First-principles data

HSE06 run on LaPd2GeSi in I4mm, #107 finished: density of electronic states g(E) within roughly 0.2 eV on either side of the Fermi level = 0.386 states/eV per atom, shear modulus (VRH average) = 52.80 GPa, Hill Young's modulus EH = 138.2 GPa, single-crystal elastic constant C11 = 192.8 GPa, single-crystal elastic constant C12 = 62.65 GPa, single-crystal elastic constant C13 = 97.09 GPa
r²SCAN run on LiScTe2 in P-3m1 finished: static k value = 21